- In₄Al₃PAs₆ (space group R3m): r2SCAN atomic volume 25.6 Å³/atom
- B₄NP₂As (space group P3m1): TPSS atomic volume 10.9 Å³/atom
- Ti₃RuCoCu (space group I4/mmm), biaxially strained by -0.75% in the (001) plane: r2SCAN atomic volume 14.0 Å³/atom
- Mg₃Hg₃Se₅Te (space group P3m1): r2SCAN atomic volume 28.9 Å³/atom
- Te₄As₃PSe₂ (space group Cm): rVV10 atomic volume 27.6 Å³/atom
- Cu4Sn (space group R-3m): PBEsol atomic volume 14.3 Å³/atom
- W₂RuCo₅ (space group Amm2), under uniaxial strain of -3% in the [010] direction: PBEsol atomic volume 11.5 Å³/atom
- ZrMoSi₂C₄ (space group P3m1): PET-OMat-S (machine-learned potential) atomic volume 12.5 Å³/atom